DFT results

We ran GGA-PBEsol on YB12 in Fm-3m (r2SCAN structure) and found that its ballistic conductance per unit area across the (001) plane is 0.357 ×10¹⁵ S/m², its ballistic conductance per unit area across the (110) plane is 0.408 ×10¹⁵ S/m² and its ballistic conductance per unit area across the (111) plane is 0.419 ×10¹⁵ S/m². We ran r²SCAN on bcc Li (r2SCAN structure) and found that its ballistic conductance per unit area across the (001) plane is 0.775 ×10¹⁵ S/m², its ballistic conductance per unit area across the (110) plane is 0.769 ×10¹⁵ S/m² and its ballistic conductance per unit area across the (111) plane is 0.792 ×10¹⁵ S/m². We ran r²SCAN + spin-orbit coupling on Mo2GaC MAX phase in P6_3/mmc (r2SCAN structure) and found that its ballistic conductance per unit area across the (0001) plane is 0.518 ×10¹⁵ S/m², its ballistic conductance per unit area across the (10-10) plane is 0.898 ×10¹⁵ S/m², its ballistic conductance per unit area across the (11-20) plane is 0.900 ×10¹⁵ S/m² and its ballistic conductance per unit area across the (10-11) plane is 0.889 ×10¹⁵ S/m². When BaPdAs in P-6m2 (r2SCAN structure) is calculated with GGA-PBEsol (remark: without dispersion, so weakly bound layers or chains may lie too far apart), the ballistic conductance per unit area across the (0001) plane is 0.139 ×10¹⁵ S/m², the ballistic conductance per unit area across the (10-10) plane is 0.514 ×10¹⁵ S/m², the ballistic conductance per unit area across the (11-20) plane is 0.522 ×10¹⁵ S/m² and the ballistic conductance per unit area across the (10-11) plane is 0.423 ×10¹⁵ S/m². We ran HSE06 on HfRuP in P-62m (r2SCAN structure) and found that its ballistic conductance per unit area across the (0001) plane is 0.527 ×10¹⁵ S/m², its ballistic conductance per unit area across the (10-10) plane is 0.285 ×10¹⁵ S/m², its ballistic conductance per unit area across the (11-20) plane is 0.285 ×10¹⁵ S/m² and its ballistic conductance per unit area across the (10-11) plane is 0.474 ×10¹⁵ S/m². We ran r²SCAN + spin-orbit coupling on CaF2-type CoSi2 (remark: not checked against measurements) and found that its ballistic conductance per unit area across the (001) plane is 0.788 ×10¹⁵ S/m², its ballistic conductance per unit area across the (110) plane is 0.797 ×10¹⁵ S/m², its ballistic conductance per unit area across the (111) plane is 0.824 ×10¹⁵ S/m² and its ⟨G/A⟩ in the ballistic limit, averaged over all plane normals is 0.802 ×10¹⁵ S/m². When YMgAl in P-62m (r2SCAN structure) is calculated with GGA-PBEsol, the ballistic conductance per unit area across the (0001) plane is 0.151 ×10¹⁵ S/m², the ballistic conductance per unit area across the (10-10) plane is 0.0914 ×10¹⁵ S/m², the ballistic conductance per unit area across the (11-20) plane is 0.0890 ×10¹⁵ S/m² and the ballistic conductance per unit area across the (10-11) plane is 0.136 ×10¹⁵ S/m². We ran r²SCAN (VASP) on Mo in Im-3m (remark: not checked against measurements) and found that its ballistic conductance per unit area across the (001) plane is 1.22 ×10¹⁵ S/m², its ballistic conductance per unit area across the (110) plane is 1.14 ×10¹⁵ S/m², its ballistic conductance per unit area across the (111) plane is 1.19 ×10¹⁵ S/m² and its ⟨G/A⟩ in the ballistic limit, averaged over all plane normals is 1.19 ×10¹⁵ S/m².